Compound	Space group	System	Functional	Remark	Top optical phonon [cm⁻¹]
ZnMgTe2	I-42d, no. 122	biaxial ε∥ = -0.5%, (110) plane	PET-OMAD-S (machine-learned potential)	without LO-TO splitting	256
AuPt5	P4/mmm, no. 123	-	GGA-PBEsol	without LO-TO splitting	191
CaBa2Te3	P-3m1, no. 164	-	LDA	without LO-TO splitting	190
TaZrScO6	P42nm, no. 102	under biaxial strain of +2.4% in the (001) plane, other dimensions fixed	r²SCAN	without LO-TO splitting	782
PdGeS4	P2/m, no. 10	at a pressure of 4 GPa	r2SCAN+rVV10	without LO-TO splitting	369
Sm2BaO3	P-3m1, no. 164	fixed BaLa2O3 cell	MACE-MPA-0 (machine-learned potential)	without LO-TO splitting	261
Ba2PI	P-3m1, no. 164	-	GGA-PBEsol	without LO-TO splitting	224
Ni3Ba	R-3m, no. 166	+1% uniaxial deformation along [0001]	HSE	without LO-TO splitting	145
Cs2NaTlF6	Fm-3m	-	r²SCAN	without LO-TO splitting	456
Sc2S	P-3m1, no. 164	-	PET-MAD-S 1.6 (machine-learned potential)	without LO-TO splitting	314
ZnCdO2	P-4m2, no. 115	-	r²SCAN	without LO-TO splitting	510
Ga2MgS4	Cmcm, no. 63	-	SevenNet-0 (machine-learned potential)	without LO-TO splitting	337